| formula | space group | theory | remark | result | lab value |
|---|---|---|---|---|---|
| triclinic Tm$_{2}$Te$_{5}$O$_{13}$ | P-1 | r2SCAN+rVV10 | - | nearest-neighbour bond length d(Te–O) 1.86 Å; nearest-neighbour bond length d(Tm–O) 2.16 Å | - |
| CuOF2 | C2/m | r2SCAN+rVV10 | - | mean atomic volume 12.4 Å^3/atom | - |
| tetragonal BaAg$_{2}$Si$_{2}$ | P4/nmm | DFT (r2SCAN) | - | imaginary part of the interband dielectric function at 3 eV 9.2; imaginary part of the interband dielectric function at 5 eV 6.9 | - |
| hexagonal LaIrGa | P6$_{3}$/mmc | DFT (r2SCAN) | - | gallium 4s occupation number per atom 1.2; E$_{F}$-referenced center of mass of the occupied Ga 4s partial DOS -6.78 eV; gallium 4p occupation number per atom 2.0; E$_{F}$-referenced center of mass of the occupied Ga 4p partial DOS -2.76 eV | - |
| monoclinic Ca$_{3}$Rh$_{2}$Zn$_{4}$ | C2/m | DFT (r2SCAN) | - | σ$_{abs}$/V for a small spherical nanoparticle in water at λ = 400–700 nm 23 μm²/μm³; σ$_{abs}$/V for a small spherical nanoparticle in water at λ = 700–1350 nm 5.8 μm²/μm³ | - |
| monoclinic CePmCl$_{5}$ | P2$_{1}$/m | hybrid DFT (HSE06) | 4f levels left out | theoretical bandgap 1.00 eV | - |
| tetragonal Ta$_{2}$MoZn | P4/mmm | DFT (r2SCAN) | metallic, and in good metals electrons carry most of the heat | electronic contribution to the thermal conductivity at 300 K (Wiedemann–Franz law) 42 W/(m K); ratio of bulk modulus to shear modulus 2.07; longitudinal sound velocity v$_{L}$ 4.97 km/s; transverse acoustic velocity 2.70 km/s; Debye-averaged speed of sound 3.01 km/s; Debye temperature 353 K; κ$_{min}$ 0.90 W/(m K) | - |
| orthorhombic Ca$_{2}$Si | - | DFT (r2SCAN) | - | rigidity modulus 24.2 GPa; E 60.1 GPa; Poisson coefficient 0.24; crystal density 2.18 g/cm^3; bulk modulus of elasticity 38.2 GPa; elastic anisotropy index Aᵁ 0.29 | density 2.17 g/cm³ (PbCl2 type) |
| hexagonal MoFeGa | P-62m | DFT (r2SCAN) | - | mean atomic volume 13.7 Å^3/atom | - |
| triclinic C$_{2}$H$_{20}$CuLi$_{2}$N$_{6}$O$_{22}$P$_{6}$ | P-1 | r2SCAN+rVV10 shifted to the HSE06 gap | - | long-wavelength limit of the optical refractive index n$_{∞}$ 1.51; electronic contribution to the dielectric constant 2.29; index of refraction n for 589 nm light 1.52; long-wavelength birefringence 0.071; birefringence at 589 nm 0.074; Abbe's number 86 | - |
| BaSr2CrF8 | P-1 | r2SCAN+U | - | elastic stiffness constant C$_{44}$ 24.6 GPa; elastic stiffness constant C$_{55}$ 26.6 GPa; elastic stiffness constant C$_{66}$ 27.0 GPa; elastic stiffness constant C$_{14}$ 1.0 GPa; elastic stiffness constant C$_{15}$ -2.4 GPa; elastic stiffness constant C$_{16}$ 5.4 GPa | - |
| rhombohedral Ba$_{4}$RhRe$_{2}$O$_{12}$ | R3m | DFT (r2SCAN) | - | net magnetization 0.05 Bohr magnetons per atom | - |
| triclinic NiCrO$_{3}$ | P-1 | r2SCAN+U | - | conduction-band effective mass 5.20 m_0 | - |
| orthorhombic Ba$_{4}$In$_{3}$Si | Pmm2 | DFT (r2SCAN) | - | barium 5p occupation number per atom 6.0; E$_{F}$-referenced center of mass of the occupied Ba 5p partial DOS -14.20 eV; indium 5s occupation number per atom 1.5; E$_{F}$-referenced center of mass of the occupied In 5s partial DOS -5.14 eV; indium 5p occupation number per atom 2.8; E$_{F}$-referenced center of mass of the occupied In 5p partial DOS -1.47 eV | - |
| orthorhombic La$_{2}$GeBi | Cmcm | r2SCAN+rVV10 | - | imaginary part of the interband dielectric function at 3 eV 13; imaginary part of the interband dielectric function at 5 eV 9.7 | - |
| Sn2SbSe3 | Immm | r2SCAN+rVV10 | - | tin 5s occupation number per atom 1.9; E$_{F}$-referenced center of mass of the occupied Sn 5s partial DOS -6.74 eV; tin 5p occupation number per atom 1.8; antimony 5s occupation number per atom 1.9; E$_{F}$-referenced center of mass of the occupied Sb 5s partial DOS -9.24 eV; antimony 5p occupation number per atom 2.7 | - |
| Na2InPuF8 | Pmmm | DFT (r2SCAN) | - | hole effective mass along the a axis 14 m_0 | - |
| cubic LaCo$_{3}$Cr$_{4}$O$_{12}$ | Im-3 | r2SCAN+U | - | electric field gradient V$_{zz}$ at La 0.00 ×10²¹ V/m²; electric field gradient V$_{zz}$ at Co -11.8 ×10²¹ V/m²; Co-site field-gradient asymmetry parameter 0.19; magnitude of the Co quadrupole coupling constant 120 MHz; highest-frequency Co NQR line 25.7 MHz; electric field gradient V$_{zz}$ at Cr -0.28 ×10²¹ V/m² | - |
| orthorhombic Ti$_{2}$NbC$_{3}$ | Pnma | DFT (r2SCAN) | - | bulk modulus K 281 GPa | - |
| orthorhombic CaCu$_{2}$O$_{4}$ | Pbcm | DFT (r2SCAN) | - | bulk modulus K 81 GPa | - |
| CaMnO3 | I4/mmm | r2SCAN+U | - | mean atomic volume 10.3 Å^3/atom | - |
| monoclinic ZrTeS$_{2}$ | P2$_{1}$/m | r2SCAN+rVV10 | - | pressure derivative of the band gap -138 meV/GPa; theoretical ∂E$_{g}$/∂(ln V) 4.82 eV; theoretical direct-gap volume deformation potential a$_{V}$ 2.85 eV; bulk modulus of elasticity 35.0 GPa | - |
| trigonal Tl$_{3}$BiPa$_{2}$O$_{9}$ | P-3m1 | DFT (r2SCAN) | - | nearest-neighbour bond length d(Bi–O) 2.12 Å; nearest-neighbour bond length d(Pa–O) 2.17 Å; nearest-neighbour bond length d(Tl–O) 3.04 Å | - |
| tetragonal Rb2NaOBr | P4/mmm, No. 123 | hybrid DFT (HSE06) | - | theoretical smallest direct gap 2.25 eV; bandgap calculated with spin–orbit coupling (SOC) 2.24 eV | - |